Computed values

[r2SCAN+U] tetragonal VCu4O4 [I-4m2]: ρ = 4.52 g/cc, energy relative to competing phases = 154 meV per atom
[r²SCAN] tetragonal Ga2ZnS4 [I-42d]: ρ = 3.84 g/cc, energy relative to competing phases = 87 meV per atom, atomization energy per atom = 3.51 eV/atom [experiment: Ga2ZnS4 (thiogallate, I-4): density 3.8 g/cm³]
[r²SCAN] orthorhombic NbGd2O5 [Pnma]: ρ = 6.98 g/cc, energy relative to competing phases = 92 meV per atom, atomization energy per atom = 6.94 eV/atom
[r2SCAN+U+rVV10] monoclinic TiAsO3 [P2_1/c]: ρ = 4.31 g/cc, energy relative to competing phases = 75 meV per atom, total density of states (TDOS) at EF = 0.03 per eV per atom
[r²SCAN] rhombohedral PtTe [R-3m]: ρ = 10.89 g/cc, energy relative to competing phases = 143 meV per atom, atomization energy per atom = 4.21 eV/atom, total density of states (TDOS) at EF = 0.50 per eV per atom
[r²SCAN] orthorhombic ReWC2 [Imm2]: ρ = 16.09 g/cc, energy relative to competing phases = 87 meV per atom, atomization energy per atom = 7.72 eV/atom, total density of states (TDOS) at EF = 0.26 per eV per atom
[r2SCAN+rVV10] triclinic SnPdFeGeS4 [P1]: ρ = 4.92 g/cc, energy relative to competing phases = 193 meV per atom, atomization energy per atom = 3.99 eV/atom, total density of states (TDOS) at EF = 0.19 per eV per atom
[r²SCAN] ScTh2PN2S [R3m]: ρ = 7.28 g/cc, energy relative to competing phases = 62 meV per atom, atomization energy per atom = 6.59 eV/atom
[r2SCAN+U] alpha-MoNiO4: ρ = 4.92 g/cc, energy relative to competing phases = -61 meV per atom
[r2SCAN+rVV10] trigonal In2BaGe2As2 [P-3m1]: ρ = 5.67 g/cc, energy relative to competing phases = 41 meV per atom, atomization energy per atom = 3.64 eV/atom, total density of states (TDOS) at EF = 0.01 per eV per atom
[r2SCAN+rVV10] monoclinic AuCuGeSe3 [Cc]: ρ = 6.84 g/cc, energy relative to competing phases = 88 meV per atom, atomization energy per atom = 3.51 eV/atom
[r²SCAN] monoclinic Ba2Sb2Te5 [P2_1/c]: ρ = 5.57 g/cc, energy relative to competing phases = 19 meV per atom, atomization energy per atom = 3.27 eV/atom
[r²SCAN] CaSc2Si2 [Cmce]: ρ = 2.85 g/cc, energy relative to competing phases = 40 meV per atom, atomization energy per atom = 4.60 eV/atom, total density of states (TDOS) at EF = 0.20 per eV per atom
[r²SCAN] SrRu2O4 [Pnma]: ρ = 7.28 g/cc, energy relative to competing phases = 133 meV per atom, atomization energy per atom = 5.27 eV/atom
[r²SCAN] triclinic TaY2O5 [P-1]: ρ = 6.96 g/cc, energy relative to competing phases = 21 meV per atom, atomization energy per atom = 7.38 eV/atom
[r2SCAN+rVV10] nitronium nitrate (N2O5), spin-paired calculation: ρ = 2.27 g/cc, atomization energy per atom = 3.58 eV/atom [experiment: N2O5 (hexagonal, P63/mmc): density 2.05 g/cm³ (288 K)]
[r²SCAN] orthorhombic MoMgO4 [Cmcm], spin-paired calculation: ρ = 3.90 g/cc, atomization energy per atom = 5.60 eV/atom
[r²SCAN] orthorhombic AlLiH4 [Pnma]: ρ = 0.92 g/cc, energy relative to competing phases = 40 meV per atom, atomization energy per atom = 2.61 eV/atom [experiment: AlLiH4 (P21/c): density 917 kg/m³ (298 K), cohesive energy 1472.7 kJ/mol (298.15 K, atomisation enthalpy at 298 K)]
[r2SCAN+rVV10] tetragonal CuF2 [P4_122]: ρ = 4.71 g/cc, atomization energy per atom = 3.78 eV/atom [experiment: CuF2 (P21/c): density 4.85 g/cm³, cohesive energy 3.55 eV per atom (heats of formation)]
[r²SCAN] orthorhombic Nb7Ti2S14 [Cmcm]: ρ = 4.71 g/cc, energy relative to competing phases = 3 meV per atom, atomization energy per atom = 5.60 eV/atom, total density of states (TDOS) at EF = 0.30 per eV per atom
[r2SCAN+U+rVV10] monoclinic VAsO4F [C2/m]: ρ = 3.74 g/cc
[r²SCAN] tetragonal FeCaGe [P4/nmm]: ρ = 4.65 g/cc, energy relative to competing phases = 99 meV per atom, atomization energy per atom = 3.95 eV/atom, total density of states (TDOS) at EF = 0.02 per eV per atom
[r2SCAN+rVV10] orthorhombic Nb2SnO5 [Pmmm]: ρ = 6.88 g/cc, energy relative to competing phases = 294 meV per atom, atomization energy per atom = 6.18 eV/atom, total density of states (TDOS) at EF = 0.16 per eV per atom
[r²SCAN] Zn2SiO4 [Fd-3m]: ρ = 5.48 g/cc, energy relative to competing phases = 100 meV per atom, atomization energy per atom = 4.87 eV/atom [experiment: Zn2SiO4 (willemite, R-3): density 4 g/cm³ (specific gravity of mineral)]
[r2SCAN+rVV10] Zn2Sb2S5 [C2/c]: ρ = 4.42 g/cc, energy relative to competing phases = 65 meV per atom, atomization energy per atom = 3.25 eV/atom
[r2SCAN+rVV10] monoclinic WP2Se7 [C2]: ρ = 4.53 g/cc, energy relative to competing phases = 137 meV per atom, atomization energy per atom = 3.52 eV/atom
[r²SCAN] orthorhombic Ta3FeN6 [Pcca]: ρ = 9.93 g/cc, energy relative to competing phases = 116 meV per atom, atomization energy per atom = 6.66 eV/atom
[r2SCAN+rVV10] Mg3RuSn [R-3m]: ρ = 4.20 g/cc, atomization energy per atom = 3.18 eV/atom
[r2SCAN+rVV10] monoclinic Ga2TeF4 [P2_1/m]: ρ = 4.09 g/cc, energy relative to competing phases = 88 meV per atom, atomization energy per atom = 3.98 eV/atom
[r²SCAN] tetragonal Pt2PdNi3 [P4/mmm]: ρ = 14.27 g/cc, energy relative to competing phases = 21 meV per atom, atomization energy per atom = 4.98 eV/atom, total density of states (TDOS) at EF = 1.08 per eV per atom
[r2SCAN+U] tetragonal CoF3 [I4_1/a]: ρ = 2.90 g/cc, energy relative to competing phases = 27 meV per atom [experiment: CoF3 (hexagonal, R-3c): density 3.88 g/cm³]
[r²SCAN] tetragonal Nb2Fe2LuLaCa2SrAs2N6S [I4mm]: ρ = 5.84 g/cc, energy relative to competing phases = 19 meV per atom, atomization energy per atom = 5.47 eV/atom, total density of states (TDOS) at EF = 0.04 per eV per atom